DFT results

| Compound | Case | Theory | Remark | max. Ar depth relative to the highest host atom (positive below, negative above) [Å] | Closest approach d_min of the incident particle to any W atom [Å] | Highest recoil energy among the slab's tungsten atoms [eV] |
|---|---|---|---|---|---|---|
| clean (110) surface of tungsten | one impact of a neutral 50 eV Ar atom, approach at 55° from perpendicular, extrapolated incoming path passing two first-layer W atoms at 1.26 and 1.01 Å, target temperature 0 K | r2SCAN molecular dynamics | one trajectory, not a mean | -1.17 | 1.58 | 5.76 |